Computed values

PET-MAD-S 1.6+D3(BJ) (machine-learned potential) gives monoclinic GaIn3S2Se2 (Cm) a formation energy from the elements of -0.67 eV atom⁻¹.

DFT-r2SCAN predicts that the (110) surface of HfMoO4 (I41/amd) (5.3 Å film) has a largest atomic spin magnetic moment of 1.431 μB.